Computed values

## cyclo[CCHCHCHCH](a) → cyclo[CCCHCHCH](a) + H(a) step on a TaSi2(10-12) slab with Si termination
harmonic transition-state theory on r2SCAN+rVV10//rev-vdW-DF2 results
remark: the same calculation in rev-vdW-DF2 missed its lab check on barriers
log10 of the forward rate constant in s⁻¹ (200 °C): 4.0
log10 of the forward rate constant in s⁻¹ (300 °C): 5.7
log10 of the forward rate constant in s⁻¹ (400 °C): 6.8

## TiSi2O6 in non-crystalline form, over 5 cells of 108 atoms
PBE0-D3(BJ) on r2SCAN+rVV10 geometries results
remark: a learned potential made the glass
computed median gap at Γ with tail states: 5.78 eV